{"formula": "MgCdSn₂As₄", "sg": "I-4", "xc": "HSE06", "average electron effective mass [m₀]": 0.06}
{"formula": "Ba₂H₂O₂ClBr", "sg": "P3m1", "xc": "GGA-PBEsol", "remark": "without LO-TO splitting", "ω_max(Γ) [cm⁻¹]": 3635}
{"formula": "BeZn₄Se₃Te₂", "sg": "Imm2", "xc": "r2SCAN+SOC", "mh* (harmonic average over directions) [m₀]": 0.279}
{"formula": "VW", "sg": "Fd-3m", "xc": "HISS", "mean density of states in a window of roughly ±0.2 eV centred on EF [states/eV per atom]": 0.783, "⟨vF⟩ [10⁵ m/s]": 5.822, "energy relative to the Cmmm phase [meV/atom]": 33.45}